DFT results

* CH2C(CH)CH2 adsorbate on Mo(111): rev-vdW-DF2 shortest C–Mo bond length between adsorbate and surface 2.17 angstrom, longest C–H bond in the adsorbed species 1.11 angstrom, maximum C–C bond distance in the adsorbate 1.48 angstrom